Calculated properties

TiNbRu4Ga2 (space group P4/mmm) | PBEsol | K_0: 244 GPa
Na₁₂Sr₂Ca(CN₂)₉ (space group P-3m1) | r2SCAN | high-frequency dielectric constant: 2.89 | lowest optical phonon frequency: 83 cm⁻¹ | top of the phonon spectrum at Γ with the LO–TO correction applied: 2136 cm⁻¹ | 1/ε_∞ − 1/ε_0: 0.222
ScZrTc4 (space group P63mc), (11-21) surface | r2SCAN | surface energy per unit area: 2.66 J/m2
SbAsSe₃ (space group P2₁/c) | r2SCAN | enthalpy of formation: -0.20 eV/atom
rock-salt lutetium monotelluride | r2SCAN+rVV10 | enthalpy of formation: -1.26 eV/atom
CuTiON (space group R3m) | r2SCAN | enthalpy of formation: -1.60 eV/atom
Fe₂TaSi (iron tantalum silicide) (space group Fm-3m) | r2SCAN | shear elastic modulus: 116 GPa | elastic modulus (E): 295 GPa
Li₂BC (space group R3m), spin-orbit: if heavy | anisotropic Eliashberg theory in r2SCAN | anisotropic Eliashberg T_c (r2SCAN, with any spin-orbit correction): 0.0 K
ErGa intermetallic (space group Cmcm) | r2SCAN+rVV10 | mean atomic volume: 22.6 A^3/atom
Sn₃Te₂Se (space group Pnma) | r2SCAN+rVV10 | net magnetization: 0.00 μB/atom
TaW₅O₁₈(NO₂) (space group Cm), element: O | r2SCAN, initial state alone | average oxygen 1s XPS binding energy (initial-state estimate): 527.81 eV | initial-state ΔE_B of O 1s (max − min over sites): 7.56 eV
BaLa₂Th(BO₃)₄ (space group P-1) | r2SCAN | mean atomic volume: 13.3 A^3/atom
LiTlS (lithium thallium sulfide) (space group P4/nmm), temperature: 900, bands: hse06, carriers: electrons, doping: 19 | phonons at Γ and the response to a field (r2SCAN) | effective energy of the polar optical phonons: 21 meV
ordered Ba₀.₅Sr₀.₅VO₃ (space group P6₃/mmc) | r2SCAN | enthalpy of formation: -2.96 eV/atom
CuBe₄O₅ (copper beryllium oxide) (space group P-4m2) | r2SCAN+U | enthalpy of formation: -2.58 eV/atom
Ni₂Ge₃O₈ (space group C2/m) | HSE06, on the structure from r2SCAN+U, of the electrons alone, at long wavelengths | double refraction: 0.080 | refr. index: 1.942